BaIrSbO$_6$ [P312] / r²SCAN / rms displacement along one axis at 0 K (Ba): 0.039 Å / rms displacement along one axis at 0 K (Ir): 0.028 Å / rms displacement along one axis at 0 K (Sb): 0.032 Å / rms displacement along one axis at 0 K (O): 0.058 Å
Ba$_3$Mn$_2$O$_6$ [I4/mmm] / r²SCAN+U / rms displacement along one axis at 0 K (Ba): 0.035 Å / rms displacement along one axis at 0 K (Mn): 0.038 Å / rms displacement along one axis at 0 K (O): 0.062 Å
K$_2$NaInAs$_2$ [Ibam] / r²SCAN+rVV10 / rms displacement along one axis at 0 K (K): 0.068 Å / rms displacement along one axis at 0 K (Na): 0.069 Å / rms displacement along one axis at 0 K (In): 0.041 Å / rms displacement along one axis at 0 K (As): 0.047 Å
Np(PO$_4$)F [P2$_1$/c] / r²SCAN / rms displacement along one axis at 0 K (Np): 0.027 Å / rms displacement along one axis at 0 K (P): 0.039 Å / rms displacement along one axis at 0 K (O): 0.061 Å / rms displacement along one axis at 0 K (F): 0.070 Å
Y$_2$NiRhO$_6$ [P2$_1$/c] / r²SCAN+U / rms displacement along one axis at 0 K (Y): 0.036 Å / rms displacement along one axis at 0 K (Ni): 0.038 Å / rms displacement along one axis at 0 K (Rh): 0.030 Å / rms displacement along one axis at 0 K (O): 0.055 Å
Bi6SeO12 [R-3] / r²SCAN / rms displacement along one axis at 0 K (Bi): 0.032 Å / rms displacement along one axis at 0 K (Se): 0.035 Å / rms displacement along one axis at 0 K (O): 0.063 Å
hexagonal Ba3HoRu2O9 [P6_3/mmc, no. 194] / r²SCAN / rms displacement along one axis at 0 K (Ba): 0.038 Å / rms displacement along one axis at 0 K (Ho): 0.028 Å / rms displacement along one axis at 0 K (Ru): 0.030 Å / rms displacement along one axis at 0 K (O): 0.061 Å
CaIrTeO6 [P-31c] / r²SCAN / rms displacement along one axis at 0 K (Ca): 0.048 Å / rms displacement along one axis at 0 K (Ir): 0.027 Å / rms displacement along one axis at 0 K (Te): 0.029 Å / rms displacement along one axis at 0 K (O): 0.055 Å
vanadium(III) oxyfluoride (VOF) [P2$_1$] / r²SCAN+U / rms displacement along one axis at 0 K (V): 0.038 Å / rms displacement along one axis at 0 K (O): 0.054 Å / rms displacement along one axis at 0 K (F): 0.058 Å
florenskyite (TiFeP) / r²SCAN / rms displacement along one axis at 0 K (Ti): 0.040 Å / rms displacement along one axis at 0 K (Fe): 0.040 Å / rms displacement along one axis at 0 K (P): 0.043 Å
La$_2$InGe$_2$ [P4/mbm] / r²SCAN / rms displacement along one axis at 0 K (La): 0.037 Å / rms displacement along one axis at 0 K (In): 0.046 Å / rms displacement along one axis at 0 K (Ge): 0.045 Å
BaAl$_4$As$_2$O$_{12}$ [I4/m] / r²SCAN / rms displacement along one axis at 0 K (Ba): 0.037 Å / rms displacement along one axis at 0 K (Al): 0.041 Å / rms displacement along one axis at 0 K (As): 0.030 Å / rms displacement along one axis at 0 K (O): 0.049 Å
Ba$_3$MnSb$_2$O$_9$ [C2/c] / r²SCAN+U / rms displacement along one axis at 0 K (Ba): 0.038 Å / rms displacement along one axis at 0 K (Mn): 0.041 Å / rms displacement along one axis at 0 K (Sb): 0.030 Å / rms displacement along one axis at 0 K (O): 0.063 Å
CaAs$_2$ [P2$_1$/m] / r²SCAN / rms displacement along one axis at 0 K (Ca): 0.053 Å / rms displacement along one axis at 0 K (As): 0.045 Å
Ca$_4$SiN$_4$ [P2$_1$/c] / r²SCAN / rms displacement along one axis at 0 K (Ca): 0.048 Å / rms displacement along one axis at 0 K (Si): 0.042 Å / rms displacement along one axis at 0 K (N): 0.058 Å
Mg$_{14}$CoFeO$_{16}$ [P4/mmm] / r²SCAN+U / rms displacement along one axis at 0 K (Mg): 0.047 Å / rms displacement along one axis at 0 K (Co): 0.038 Å / rms displacement along one axis at 0 K (Fe): 0.039 Å / rms displacement along one axis at 0 K (O): 0.051 Å
InVF4 [C2/c] / r²SCAN+U / rms displacement along one axis at 0 K (In): 0.053 Å / rms displacement along one axis at 0 K (V): 0.040 Å / rms displacement along one axis at 0 K (F): 0.068 Å
Y6ZrO12 [R-3] / r²SCAN / rms displacement along one axis at 0 K (Y): 0.035 Å / rms displacement along one axis at 0 K (Zr): 0.033 Å / rms displacement along one axis at 0 K (O): 0.056 Å
stannite copper cadmium germanium selenide [I$\bar{4}$2m] / r²SCAN / rms displacement along one axis at 0 K (Cu): 0.055 Å / rms displacement along one axis at 0 K (Cd): 0.047 Å / rms displacement along one axis at 0 K (Ge): 0.041 Å / rms displacement along one axis at 0 K (Se): 0.043 Å
Zr4N3 [C2/m] / r²SCAN / rms displacement along one axis at 0 K (Zr): 0.032 Å / rms displacement along one axis at 0 K (N): 0.052 Å
Ba3Cr2S6 [R-3c] / r²SCAN / rms displacement along one axis at 0 K (Ba): 0.040 Å / rms displacement along one axis at 0 K (Cr): 0.043 Å / rms displacement along one axis at 0 K (S): 0.052 Å
ZrCu$_5$ [F$\bar{4}$3m] / r²SCAN / rms displacement along one axis at 0 K (Zr): 0.038 Å / rms displacement along one axis at 0 K (Cu): 0.043 Å
Li2RhIn [F-43m] / r²SCAN / rms displacement along one axis at 0 K (Li): 0.090 Å / rms displacement along one axis at 0 K (Rh): 0.041 Å / rms displacement along one axis at 0 K (In): 0.040 Å
LiLa(CO$_3$)$_2$ [C2/c] / r²SCAN / rms displacement along one axis at 0 K (Li): 0.080 Å / rms displacement along one axis at 0 K (La): 0.034 Å / rms displacement along one axis at 0 K (C): 0.052 Å / rms displacement along one axis at 0 K (O): 0.063 Å